[DFT-r2SCAN] tetragonal AuGa₃La (I4mm, tetragonal): average QTAIM atomic volume of La = 22.8 Å³, average QTAIM atomic volume of Au = 25.9 Å³, average QTAIM atomic volume of Ga = 18.0 Å³
[DFT-r2SCAN] tetragonal AlHf₆Sn (P4/mmm, tetragonal): average QTAIM atomic volume of Hf = 19.5 Å³, average QTAIM atomic volume of Al = 21.4 Å³, average QTAIM atomic volume of Sn = 28.2 Å³
[DFT-r2SCAN] monoclinic Cu₂Sn₂Y (C2/m, monoclinic): average QTAIM atomic volume of Y = 17.5 Å³, average QTAIM atomic volume of Cu = 16.1 Å³, average QTAIM atomic volume of Sn = 25.9 Å³
[DFT-r2SCAN] tetragonal AlCuNiZn (P4mm, tetragonal): average QTAIM atomic volume of Ni = 15.5 Å³, average QTAIM atomic volume of Cu = 14.8 Å³, average QTAIM atomic volume of Zn = 11.9 Å³, average QTAIM atomic volume of Al = 6.4 Å³
[DFT-r2SCAN] rhombohedral Cr₂NRh₂ (R-3m, rhombohedral): average QTAIM atomic volume of Cr = 8.9 Å³, average QTAIM atomic volume of Rh = 15.4 Å³, average QTAIM atomic volume of N = 8.9 Å³
[DFT-r2SCAN] monoclinic Ca₃Ge₄Sr₂ (P2₁/c, monoclinic): average QTAIM atomic volume of Sr = 21.7 Å³, average QTAIM atomic volume of Ca = 15.5 Å³, average QTAIM atomic volume of Ge = 40.1 Å³
[r²SCAN+rVV10] CsTlZn2Cl8 (R-3): average QTAIM atomic volume of Cs = 36.8 Å³, average QTAIM atomic volume of Tl = 17.7 Å³, average QTAIM atomic volume of Zn = 12.6 Å³, average QTAIM atomic volume of Cl = 29.9 Å³
[r²SCAN+U] Bi2NiTeO8 (Cmmm): average QTAIM atomic volume of Bi = 14.9 Å³, average QTAIM atomic volume of Ni = 10.3 Å³, average QTAIM atomic volume of Te = 9.0 Å³, average QTAIM atomic volume of O = 13.7 Å³
[DFT-r2SCAN] monoclinic BaF₇Nb (P2₁/m, monoclinic): average QTAIM atomic volume of Ba = 23.4 Å³, average QTAIM atomic volume of Nb = 8.5 Å³, average QTAIM atomic volume of F = 14.1 Å³
[DFT-r2SCAN] trigonal Eu₅Nb₄O₁₅ (P-3m1, trigonal): average QTAIM atomic volume of Eu = 17.3 Å³, average QTAIM atomic volume of Nb = 9.0 Å³, average QTAIM atomic volume of O = 12.8 Å³
[r²SCAN+rVV10] Sn4Bi (R-3m): average QTAIM atomic volume of Sn = 27.3 Å³, average QTAIM atomic volume of Bi = 29.9 Å³
[DFT-r2SCAN] CuAlCr4Se8 (F-43m): average QTAIM atomic volume of Cu = 15.5 Å³, average QTAIM atomic volume of Al = 6.7 Å³, average QTAIM atomic volume of Cr = 10.7 Å³, average QTAIM atomic volume of Se = 27.9 Å³